According to DFT-r2SCAN, a defect pair of antisite silicon on the carbon sublattice and an oxygen interstitial defect in 4H-silicon carbide [P63mc] (most stable geometry for each charge state) (remark: its two charges lie on unlike sites or axes; not checked against measurements) has a transition level ε(0/2−) measured from the VBM of 2.35 eV, a dε(0/-2)/dP, referenced to the VBM of 5 meV/GPa and a linear pressure coefficient of E_CBM − ε(0/-2) of -3 meV/GPa.
According to DD-r²SCAN, Al on Ga's site next to interstitial N in wurtzite GaN [P63mc] (in its lowest form at each charge) (remark: not checked against measurements) has a transition level ε(0/−) measured from the VBM of 2.67 eV, a dε(0/-1)/dP, referenced to the VBM of 3 meV/GPa and a linear pressure coefficient of E_CBM − ε(0/-1) of 35 meV/GPa.
According to DFT-HSE06, a defect pair of barium incorporated on the hafnium sublattice and tantalum incorporated on the hafnium sublattice in monoclinic hafnium oxide (most stable geometry for each charge state) (remark: the spin is unsure; the pair may not be bound; not checked against measurements) has a transition level ε(2−/3−) measured from the VBM of 5.63 eV, a dε(-2/-3)/dP, referenced to the VBM of 26 meV/GPa and a linear pressure coefficient of E_CBM − ε(-2/-3) of -26 meV/GPa.
According to HISS, a defect pair of lanthanum incorporated on the aluminum sublattice and a vacancy on the oxygen sublattice in alpha-alumina [R-3c] (spin magnetic moments of 1 and 0 μB in charge states +1 and 0, respectively) (remark: this method missed its lab check) has a transition level ε(+/0) measured from the VBM of 5.43 eV and a transition level ε(+/0) measured down from the CBM of 4.01 eV.